According to r2SCAN+SOC, a neutral Te-on-Si antisite in Sc8Si3Te4Se (space group R-3m) (32-atom cell, from the pure elements) (remark: doubtful: it includes the strain energy of another functional's geometry) has a formation enthalpy of -0.89 eV.
At the PBEsol+DMFT level, CoPt7 (space group Fm-3m, #225) shows a largest long-lived d-shell local moment in the paramagnetic state of 1.916 Bohr magnetons and a largest instantaneous d-electron local moment of 2.021 Bohr magnetons.
At the HSE06 level, the point defect Zn_{Ga} (next to 4 As) in Ga2Al4As5Sb (space group R3, #146) (site fraction 1/8) (remark: doubtful: it includes the strain energy of another functional's geometry) shows a substitutional energy of 1.03 eV.
At the r2SCAN level, a sheet of TaMn2S6 (space group C2/m) (1 layer) (remark: doubtful: the k-mesh, or the interpolation on it, may be too coarse) shows a magnetic moment per atom of 0.58 μB per atom.
At the HISS level, a film with its surfaces parallel to the (110) planes of CaLaCuGa (slab thickness of about 10 Å) shows a theoretical E_g of 0.00 eV.
At the rev-vdW-DF2 level, a sheet of CrClBr2 (space group C2/m) (2 layers) shows a magnetic moment per atom of 0.75 μB per atom.
At the optB88-vdW level, the point defect Rh_{Pt} (site 4 of 4) in ordered PtS0.25Se1.75 (space group P3m1, #156) (site fraction 1/12) (remark: doubtful: it includes the strain energy of another functional's geometry) shows a substitutional energy of -0.14 eV.
According to r2SCAN, the point defect In_{Ge} (site 7 of 9) in ordered Sn0.25Ge0.5625Si0.1875 (space group P1, #1) (site fraction 1/18) has an a of 4.089 Å, a b of 7.231 Å, a c of 14.31 Å, a mean distance between the dopant and its 4 nearest neighbours of 2.648 Å and a relative variation of the volume per atom of 1.275 %.